With DFT (r2SCAN), we obtain for a substitutional gallium impurity at the cobalt site (Ga$_{Co}$) (next to 7 Co, 6 Ge and 1 Ni) in Co$_5$Ni$_2$Ge$_4$ (P3m1, #156) (site fraction 1/15) a length of lattice vector a of 3.984 Å, a c lattice constant of 9.866 Å, a mean dopant–neighbour distance over the 14 closest atoms of 2.625 Å and a relative change in volume per atom of 0.992 %.
Calculations on a substitutional gallium impurity at the germanium site (Ga$_{Ge}$) (9-fold site) in ordered Ta$_5$Ge$_{2.5}$Si$_{0.5}$ (I422, #97) (doped with 20% gallium) with DFT (r2SCAN) yield a length of lattice vector a of 6.605 Å, a c lattice constant of 12.03 Å, a mean dopant–neighbour distance over the 9 closest atoms of 2.639 Å and a relative change in volume per atom of 0.017 %.